First-principles data

compound & case & theory & remark & result \\
\hline
amorphous oxide with a metal composition of In:Ga:Zn = 2:1:3 & O atom (neighbours In at 2.03 Å (which has 6 O), In at 2.08 Å (5 O), In at 2.08 Å (6 O)), defect-free, melt-quenched sample 4 & r²SCAN ΔSCF & not checked against measurements; a learned potential made the glass & XPS chemical shift ΔEb of the O 1s level relative to its mean in the defect-free film -0.47 eV \\
amorphous ternary oxide containing gallium and zinc in a mole ratio of 1 to 5 & O atom (neighbours Ga at 1.83 Å (which has 4 O), Zn at 1.92 Å (4 O), Zn at 2.03 Å (4 O), Zn at 2.14 Å (3 O); 2.46 Å from the defect) at an O vacancy (charge 0; the missing O was bonded to 1 Ga and 2 Zn; nearest metals Zn at 1.6 Å, Zn at 1.6 Å, Ga at 2.4 Å, Zn at 2.7 Å and Zn at 2.8 Å) & LAK ΔSCF on r²SCAN geometries & not checked against measurements; a learned potential made the glass & XPS chemical shift ΔEb of the O 1s level relative to its mean in the defect-free film 0.59 eV \\
amorphous oxide with a metal composition of In:Ga:Zn = 4:2:3 & O atom (neighbours Ga at 1.93 Å (which has 3 O), Zn at 2.06 Å (5 O), In at 2.11 Å (6 O), In at 2.30 Å (6 O); 3.07 Å from the defect) at an O vacancy (charge 0; the missing O was bonded to 1 In, 1 Ga and 1 Zn; nearest metals Ga at 1.7 Å, Zn at 1.9 Å, In at 2.4 Å, Zn at 3.0 Å and Zn at 3.5 Å) & r²SCAN ΔSCF & not checked against measurements; a learned potential made the glass & XPS chemical shift ΔEb of the O 1s level relative to its mean in the defect-free film -0.29 eV \\
amorphous ternary oxide containing indium and gallium in a mole ratio of 1 to 2 & O atom (of a hydroxyl; neighbours Ga at 2.10 Å (which has 5 O), In at 2.18 Å (5 O), In at 2.32 Å (6 O); H at 0.976 Å; 0.98 Å from the defect) at interstitial H (charge -1; as a hydroxyl; nearest metals Ga at 2.5 Å, Ga at 2.6 Å, In at 2.6 Å, Ga at 2.8 Å and In at 2.8 Å) & r²SCAN ΔSCF & a learned potential made the glass; metals trap two of the electrons, and in HSE06 such forms are almost never as stable as charge +1; includes a lasting rearrangement of the glass; without the cell's charged background, about 0.2 eV higher per unit of positive charge & XPS chemical shift ΔEb of the O 1s level relative to its mean in the defect-free film 1.56 eV \\
amorphous HfO2 on amorphous Al2O3 & O atom (bonded to 3 Al at 1.78 to 1.91 Å; 5.5 Å into the amorphous Al2O3 from the interface) in a stack & PBEsol ΔSCF on HSE06 geometries & atoms' shifts narrowly missed their lab check; one small model of the interface & O 1s BE shift (reference: mean peak position inside the amorphous Al2O3 film) 0.09 eV; O 1s BE shift due to initial-state effects, relative to the average BE inside the a-Al2O3 layer 0.02 eV; screening contribution to the O 1s binding energy shift relative to the average in the amorphous Al2O3 interior 0.07 eV \\
InGaZnO4 quenched into the amorphous state at 3 K ps⁻¹ & O atom (of those within 4 Å) whose 1s level changes most at an O vacancy holding one H (charge +1) & HSE06 ΔSCF on r²SCAN geometries & not checked against measurements; a learned potential made the glass; without the cell's charged background, about 0.2 eV higher per unit of positive charge; some sites include a lasting rearrangement of the glass & ΔEB(O 1s) relative to the O average in the defect-free film (mean of 24 sites) -0.04 eV; Eb(O 1s, lowest of 24 sites) − Eb(O 1s, defect-free film mean) -1.25 eV; shift in O 1s core-electron binding energy (ΔCEBE) from the O average of the film without defects, maximum of 24 sites 0.93 eV; O 1s XPS binding energy shift from the oxygen average of the defect-free film, mean of the 4 sites coordinated to 1 In and 2 Ga 0.37 eV; O 1s core-level shift (CLS) averaged over the 3 sites with 1 In, 1 Ga and 1 Zn as bonded neighbours, referenced to the mean O binding energy in the defect-free film -0.26 eV \\
clean hexagonal La2O3(0001) & surface O atom (bonded to 4 La; 0.7 Å below the adsorbate-free surface's top heavy atom) beside reacted SiHMe3 (split into C3H9Si (on O) and H (on La)), 0.83 nm⁻² coverage & r²SCAN ΔSCF on r²SCAN+rVV10 geometries & its lab check passed, but had no case like this; the substrate's O line converged slowly; other products may be lower; a little less sure, as it converged slowly & XPS chemical shift of O 1s from the substrate component -0.02 eV; screening component of the substrate-referenced oxygen 1s binding-energy shift 0.12 eV \\
a-Al2O3/a-InGaZnO4 stack & O atom (bonded to 1 Al at 1.77 Å, 1 Ga at 1.94 Å and 1 In at 2.19 Å; 2.3 Å from the defect's centre; 0.2 Å into the amorphous InGaZnO4 from the interface) at an O vacancy (charge 0; 0.2 Å into the amorphous InGaZnO4 from the interface) in a stack & HSE06 ΔSCF & atoms' shifts narrowly missed their lab check; one small model of the interface & O 1s chemical shift from the average binding energy in the bulk-like region of the amorphous InGaZnO4 in the absence of the defect -0.16 eV \\
amorphous oxide with a metal composition of In:Ga:Zn = 1:2:1 & O atom (neighbours Ga at 1.94 Å (which has 5 O), Zn at 2.09 Å (4 O), In at 2.23 Å (6 O), In at 2.38 Å (6 O)), defect-free, melt-quenched sample 7 & HSE06 ΔSCF on r²SCAN geometries & not checked against measurements; a learned potential made the glass & XPS chemical shift ΔEb of the O 1s level relative to its mean in the defect-free film -0.74 eV \\
hydroxylated m-ZrO2(001) at a bridging OH coverage of 7.5 nm⁻² & O atom (in C7H12HfNO; bonded to H and Hf, and to Zr of the surface) of the adsorbed product of the step O-Hf(C5H5)(NMe2)2* + H2O → O-Hf(C5H5)(NMe2)(OH)* + HNMe2 (earlier: HfCp(NMe2)3 binds at O-H and loses NMe2 as HNMe2), 0.93 nm⁻² coverage & HSE06 ΔSCF on r²SCAN+rVV10 geometries & not checked against measurements; the product may have lower forms & O 1s CLS relative to O coordinated to 2 H in an isolated H2O molecule -3.09 eV \\
a-ZrO2/a-Al2O3 stack & O atom (bonded to 1 Al at 1.82 Å and 2 Zr at 2.09 to 2.11 Å; 2.4 Å from the defect's centre; at the interface) at an O vacancy (charge +1; spin moment 1 μB; 1.8 Å into the amorphous ZrO2 from the interface) in a stack & HSE06 ΔSCF & atoms' shifts narrowly missed their lab check; one small model of the interface; the mean of any spin-split line & O 1s chemical shift from the average binding energy in the bulk-like region of the amorphous ZrO2 in the absence of the defect 0.76 eV \\
amorphous ternary oxide containing indium and gallium in a mole ratio of 3 to 1 & O atom (neighbours In at 2.03 Å (which has 4 O), In at 2.10 Å (6 O), In at 2.20 Å (5 O); 2.63 Å from the defect) at an O vacancy holding two H (charge 0; as two H on metals; the missing O was bonded to 3 In and 1 Ga; nearest metals Ga at 2.1 Å, In at 2.2 Å, In at 2.2 Å, In at 2.3 Å and In at 3.6 Å) & HSE06 ΔSCF on r²SCAN geometries & not checked against measurements; a learned potential made the glass & XPS chemical shift ΔEb of the O 1s level relative to its mean in the defect-free film -0.61 eV \\
a-Hf0.5Zr0.5O2/a-SiO2 stack & O atom (bonded to 1 H at 0.97 Å, 1 Si at 1.70 Å and 1 Hf at 2.21 Å; bonded to the added H; 0.9 Å into the amorphous SiO2 from the interface) at interstitial H (charge +1; 1.7 Å into the amorphous SiO2 from the interface) in a stack & HSE06 ΔSCF & atoms' shifts narrowly missed their lab check; one small model of the interface; includes this model's interface dipole & O 1s chemical shift from the average binding energy in the bulk-like region of the amorphous Hf0.5Zr0.5O2 in the absence of the defect 3.63 eV \\
a-HfO2/a-InGaZnO4 stack & O atom (bonded to 2 Zn at 1.90 Å and 1 In at 2.01 Å; 2.5 Å from the defect's centre; 0.3 Å into the amorphous InGaZnO4 from the interface) at an O vacancy (charge 0; 2.4 Å into the amorphous InGaZnO4 from the interface) in a stack & HSE06 ΔSCF & atoms' shifts narrowly missed their lab check; one small model of the interface; includes a wider rearrangement of the stack; atoms move off their sites & XPS binding-energy shift of O 1s from the same atom's defect-free value 0.24 eV \\
clean Mo(110) surface & O atom (bonded to P, and to 2 Mo of the surface) of intact adsorbed BuPO3H2, 0.65 nm⁻² coverage & r²SCAN ΔSCF on r²SCAN+rVV10 geometries & not checked against measurements & core-level O 1s binding-energy shift (relative to O bonded to P in gaseous BuPO3H2, after adding the adsorbate-free surface's work function) 0.31 eV; initial-state part of the O 1s shift (relative to O bonded to P in gaseous BuPO3H2, after adding the adsorbate-free surface's work function) 3.17 eV; final-state (screening) part of the O 1s shift (relative to O bonded to P in gaseous BuPO3H2, after adding the adsorbate-free surface's work function) -2.86 eV \\
SiO2 on polar-face GaN & O atom (bonded to 2 Si at 1.62 to 1.64 Å with an angle of 128°; 4.0 Å from the defect's centre; 1.4 Å into the amorphous SiO2 from the interface at the N face (000-1) of GaN) at an O vacancy (charge +2; 1.3 Å into the amorphous SiO2 from the interface at the N face (000-1) of GaN) in a stack & r²SCAN ΔSCF on HSE06 geometries & atoms' shifts narrowly missed their lab check; one small model of the interface; includes a wider rearrangement of the stack & O 1s chemical shift from the average binding energy in the bulk-like region of the amorphous SiO2 in the absence of the defect 0.79 eV \\
HfO2/SiO2 bilayer on (001) silicon & O atom (bonded to 2 Si at 1.65 to 1.66 Å with an angle of 142°; 5.8 Å from the defect's centre; 0.1 Å into the Si from the Si/SiO2 interface at the channel's upper face) at interstitial H (charge 0; spin moment 1 μB; 1.4 Å into the amorphous SiO2 from the Si/SiO2 interface at the channel's upper face) in a stack & r²SCAN ΔSCF on HSE06 geometries & atoms' shifts narrowly missed their lab check; one small model of the interface; the mean of any spin-split line; includes this model's interface dipole & O 1s BE shift vs. the mean BE inside defect-free a-SiO2 on the channel's top surface -1.00 eV \\
amorphous ternary oxide containing indium and gallium in a mole ratio of 1 to 5 & O atom (neighbours Ga at 1.87 Å (which has 4 O), Ga at 1.90 Å (4 O), Ga at 2.03 Å (3 O); 2.57 Å from the defect) at an O vacancy holding one H (charge -1; as H on metal; the missing O was bonded to 1 In and 2 Ga; nearest metals In at 1.9 Å, Ga at 2.0 Å, Ga at 2.8 Å, Ga at 3.5 Å and Ga at 3.6 Å) & r²SCAN ΔSCF & not checked against measurements; a learned potential made the glass; it may ionize in a larger cell; metals trap two of the electrons, and in HSE06 such forms are almost never as stable as charge +1; without the cell's charged background, about 0.2 eV higher per unit of positive charge & XPS chemical shift ΔEb of the O 1s level relative to its mean in the defect-free film -0.46 eV \\
amorphous oxide with a metal composition of In:Ga:Zn = 1:4:1 & O atom (neighbours Ga at 1.88 Å (which has 3 O), Zn at 1.92 Å (4 O), In at 2.09 Å (5 O); 2.92 Å from the defect) at an O vacancy (charge 0; the missing O was bonded to 3 Ga and 1 Zn; nearest metals Ga at 1.4 Å, Ga at 1.8 Å, Ga at 2.4 Å, Zn at 2.5 Å and Ga at 3.7 Å) & r²SCAN ΔSCF & not checked against measurements; a learned potential made the glass & XPS chemical shift ΔEb of the O 1s level relative to its mean in the defect-free film -0.50 eV \\
amorphous ternary oxide containing gallium and zinc in a mole ratio of 2 to 1 & O atom (neighbours Ga at 1.90 Å (which has 4 O), Ga at 1.90 Å (4 O), Ga at 2.01 Å (5 O), Zn at 2.22 Å (5 O); 2.72 Å from the defect) at an O vacancy (charge +2; the missing O was bonded to 2 Ga and 1 Zn; nearest metals Zn at 2.4 Å, Ga at 2.5 Å, Ga at 2.8 Å, Ga at 2.9 Å and Zn at 3.3 Å) & HSE06 ΔSCF on r²SCAN geometries & not checked against measurements; a learned potential made the glass; without the cell's charged background, about 0.2 eV higher per unit of positive charge & XPS chemical shift ΔEb of the O 1s level relative to its mean in the defect-free film 0.61 eV \\
amorphous oxide with a metal composition of In:Ga:Zn = 2:1:2 & O atom (neighbours Zn at 1.92 Å (which has 4 O), Zn at 2.00 Å (4 O), In at 2.09 Å (5 O), Zn at 2.50 Å (4 O); 3.13 Å from the defect) at interstitial H (charge -1; as H on metal; nearest metals Zn at 1.6 Å, Ga at 2.9 Å, In at 3.0 Å, Zn at 3.0 Å and In at 3.5 Å) & LAK ΔSCF on r²SCAN geometries & not checked against measurements; a learned potential made the glass; usually not the lowest form at this charge; without the cell's charged background, about 0.2 eV higher per unit of positive charge & XPS chemical shift ΔEb of the O 1s level relative to its mean in the defect-free film -0.28 eV \\
amorphous Ga-Zn oxide (Ga:Zn = 1:2) & O atom (neighbours Ga at 1.85 Å (which has 4 O), Ga at 1.92 Å (4 O), Ga at 2.00 Å (4 O); 2.51 Å from the defect) at interstitial H (charge -1; as H on metal; nearest metals Zn at 1.7 Å, Ga at 1.8 Å, Ga at 2.7 Å, Zn at 2.8 Å and Zn at 3.0 Å) & LAK ΔSCF on r²SCAN geometries & not checked against measurements; a learned potential made the glass; usually not the lowest form at this charge; includes a lasting rearrangement of the glass; without the cell's charged background, about 0.2 eV higher per unit of positive charge & XPS chemical shift ΔEb of the O 1s level relative to its mean in the defect-free film 0.60 eV \\
Si(100)-(2×1) with one OH and one H coadsorbed on each dimer in a non-alternating arrangement along the row & O atom (in CH2O; bonded to C, and to Si of the surface) of reacted HCHO (inserted into a surface Si-Si bond), 0.85 nm⁻² coverage & HSE06 ΔSCF on r²SCAN+rVV10 geometries & not checked against measurements; the surface is metastable, as it has a lower form; other products may be lower & O 1s XPS chemical shift referenced to the O atom bonded to C in the free HCHO molecule -3.20 eV \\
β-gallium oxide & defect pair of a substitutional Ca impurity at the Ga site and a substitutional Al impurity at the Ga site, charge -1, on the Ga site with 6 O at 1.94 to 2.07 Å, atom: O with 1 Ga at 1.80 Å, 1 Al at 1.82 Å and 1 Ca at 2.21 Å, 1.8 Å from the defect & PBEsol ΔSCF on r²SCAN geometries & such values missed their lab check & O 1s core-level shift relative to the same site in the perfect crystal -1.06 eV; O 1s XPS chemical shift vs. the mean of all oxygen sites in the defect-free crystal -1.28 eV \\